Computed values

SiH₂N(C(CH₃)(NCH₃))(CH₃) adsorbate on Si-terminated CoSi₂(111); rev-vdW-DF2; minimum adsorbate–surface N–Si distance 1.89 angstrom; minimum adsorbate–surface Si–Co distance 2.27 angstrom; minimum Si(ads)-Si(surf) bond distance 2.76 angstrom; max. C-N bond length (adsorbate) 1.46 angstrom; C–C bond length in the adsorbate 1.50 angstrom; d_N–Si of the adsorbed species 1.86 angstrom
SiClOCH(CH2N(CH3)2)(CH3) adsorbed on Ni/Si-terminated NiSi(111); rev-vdW-DF2; minimum adsorbate–surface N–Si distance 2.07 angstrom; minimum Si(ads)-Si(surf) bond distance 2.40 angstrom; maximum C–C bond distance in the adsorbate 1.54 angstrom; max. C-N bond length (adsorbate) 1.51 angstrom; d_C–O of the adsorbed species 1.43 angstrom; d_O–Si of the adsorbed species 1.66 angstrom